First-principles data

Mo1 O6 Re1 (P4/mmm), (001) biaxial strain, ε∥ = +2.4%, ε⊥ = 0
functional: DFT-PBE
density of states N(E) averaged over approximately EF ± 0.2 eV: 0.169 states/eV per atom
E(ε) − E(0): 28.60 meV atom⁻¹
mean biaxial stress (tension positive): 13.04 GPa